Computed values

We ran DFT-r2SCAN on orthorhombic CaPt₄Si₂(0 0 1) surface [Pnma] and found that its E_surf is 1.1 J/m². When monoclinic Fe₈Ni(3 1 1̄) surface [C2/m] is calculated with DFT-r2SCAN, the E_surf is 2.6 J/m². We ran r2SCAN+rVV10 on rhombohedral Zr₄C₃N(011̄8) surface [R3̄m] and found that its E_surf is 1.9 J/m². We ran r2SCAN+rVV10 on monoclinic ScGa₇Se₂₀(1 0 1̄) surface [Cm] and found that its E_surf is 0.1 J/m². We ran DFT-r2SCAN on the (116) surface of MgPd5Ag2 [I4/mmm] and found that its E_surf is 1.4 J/m². When orthorhombic tricarbon disulfide(1 0 1) surface [Cmce] is calculated with r2SCAN+rVV10, the E_surf is 0.1 J/m². When monoclinic LaCuSe₂(0 0 1) surface [P2₁/c] is calculated with r2SCAN+rVV10, the E_surf is 0.7 J/m². We ran r2SCAN+rVV10 on the (01-12) surface of Sr3Al2O6 [R-3] and found that its E_surf is 1.3 J/m². We ran DFT-r2SCAN on monoclinic Cu₂InAlSe₂S₂(2 0 1̄) surface [C2] and found that its E_surf is 0.5 J/m². We ran r2SCAN+rVV10 on orthorhombic CaPdBi(1 0 0) surface [Pnma] and found that its E_surf is 1.0 J/m². We ran DFT-r2SCAN on the (100) surface of U2Al [C2/m] and found that its E_surf is 1.6 J/m². We ran DFT-r2SCAN on cubic Ta₂VOs(3 3 1) surface [Fm3̄m] and found that its E_surf is 3.0 J/m². We ran RPBE on orthorhombic KPbBi(0 1 1) surface [Imm2] and found that its E_surf is 0.2 J/m². When monoclinic Sr₅Sn₂N₆(0 1 0) surface [C2/c] is calculated with DFT-r2SCAN, the E_surf is 0.8 J/m². When tetragonal ScZr₂Sb(0 0 1) surface [P4₂/mmc] is calculated with DFT-PBEsol, the E_surf is 1.4 J/m². We ran DFT-r2SCAN on orthorhombic ScSbO₄(0 1 0) surface [Cmmm] and found that its E_surf is 0.8 J/m². When hexagonal La₉Al₅S₂₁(101̄0) surface [P6₃] is calculated with DFT-r2SCAN, the E_surf is 0.7 J/m². We ran DFT-r2SCAN on tetragonal KAlTe₂(1 0 0) surface [I4/mcm] and found that its E_surf is 0.2 J/m². When the (210) surface of B2 PdCu [Pm-3m] is calculated with DFT-r2SCAN, the E_surf is 1.8 J/m². When cubic Ti₃SnO(1 1 1) surface [Pm3̄m] is calculated with DFT-r2SCAN, the E_surf is 1.2 J/m². We ran r2SCAN+rVV10 on tetragonal Tl₉HoTe₆(3 0 1) surface [I4/m] and found that its E_surf is 0.4 J/m². When monoclinic Ti₄C₃(3 1 1) surface [C2/m] is calculated with DFT-r2SCAN, the E_surf is 2.4 J/m². When the (110) surface of KInSe2 [I-42d] is calculated with DFT-r2SCAN, the E_surf is 0.3 J/m². We ran DFT-r2SCAN on rhombohedral TaNb₂Be₉(011̄2) surface [R3̄m] and found that its E_surf is 2.7 J/m².